Calculated properties

formula	space group	case	theory	remark	result
non-crystalline In–Ga–Zn oxide with [In]:[Ga]:[Zn] = 3:2:1	-	In atom (bonded to 6 O; 3.82 Å from the defect) at an O vacancy holding two H (charge 0; as two H on metals; the missing O was bonded to 1 In and 2 Ga; nearest metals Ga at 2.1 Å, In at 2.1 Å, Ga at 2.4 Å, Ga at 3.2 Å and In at 3.7 Å)	DFT (r2SCAN)	such values missed their lab check, which had only other elements; a learned potential made the glass	¹¹⁵In quadrupolar coupling constant C_Q -181 MHz; EFG asymmetry parameter η 0.59
α-cristobalite SiO2(101) with 4.9 single silanols per nm²	-	band of the bend of OH bonded to Si (mixed with the Si-O stretch of OH bonded to Si; one mode per cell) at the reacting site after the step O-HfBr3* + H2S → O-HfBr2(SH)* + HBr (earlier: HfBr4 binds at O-H and loses Br as HBr), 1.6 nm² cell	rev-vdW-DF2	such values missed their lab check in r2SCAN+rVV10; the product may have lower forms	harmonic vibrational wavenumber ν̃ 1001 cm-1
metal-ferroelectric-metal stack of (001)-oriented P4mm BaTiO3 and Pt(001) electrodes at zero bias	-	17 cation planes (BaO termination), fcc Pt in-plane strained to match the film, abrupt single-domain, top-side terminal cations entirely replaced by Sr, P down with the top interface on its tail side	r2SCAN+rVV10	not checked against measurements	Ez in the film (+z along the out-of-plane polarization) 0.8 MV/cm
NbAl3	I4/mmm	Cl trapped at a vacancy of Al, the lowest of the inequivalent Al sites, Cl next to 4 Nb and 8 Al, including the vacancy's formation, Cl taken from Cl2 gas, removed Al referred to the pure element	r2SCAN+rVV10 on rescaled r2SCAN geometries	not checked against measurements	dissolution energy neglecting zero-point vibrations 2.89 eV; energy of dissolution (r2SCAN ZPVE included) 2.90 eV